The substitutional-interstitial Cl-N pair (Cl on the Cu site) in copper (Cu) in Fm-3m (108-site supercell, 2.69 Å apart, sharing no host neighbours, N beside 5 Cu) was studied in DFT-r2SCAN, where its change in relaxation volume upon pair formation equals 1.3 Å³, its largest displacement among the host lattice atoms equals 0.27 Å, its QTAIM atomic charge q(Cl) equals -0.60 e, its d_min(Cl-Cu) equals 2.28 Å, its distance of the chlorine atom from its nominal lattice position equals 0.70 Å and its QTAIM atomic charge q(N) equals -1.13 e.